DFT results

Ni6Al2In7 (space group R3) by LDA (remark: doubtful: it includes the strain energy of another functional's geometry) → ΔH_mix relative to Ni2In3 (P-3m1) and Ni2Al3 (P-3m1) 40.93 meV per atom